DFT results

## Gd₂Co₇B₃ in No. 191
r²SCAN results
ΔHf: -0.3 eV per atom